cubic HfW2 (100) on top of hexagonal BeO (10-10), fit 3 by r2SCAN+rVV10 with HSE06 band edges (remark: this method failed a lab check: a barrier's change between two metals on one substrate) → ΦBn 4.46 eV, ΦBp 5.13 eV
orthorhombic Mg2SiO4 (100) on an orthorhombic RbO (011) substrate by r2SCAN+rVV10 → W_sep 1.04 J/m2, closest atomic contact across the interface 2.03 angstrom, interface dipole potential 1.83 eV
cubic Ge (110) grown on tetragonal CdSnP2 (110) by r2SCAN+rVV10 with HSE06 band edges → valence band offset ΔEv (positive if lower in CdSnP2) 0.803 eV, conduction band offset ΔEc (positive if lower in CdSnP2) 0.275 eV
cubic Rb2TeCl6 (110) on a cubic CdSe (110) substrate by r2SCAN+rVV10 → W_sep 0.351 J/m2, closest atomic contact across the interface 2.47 angstrom, interface dipole potential -0.737 eV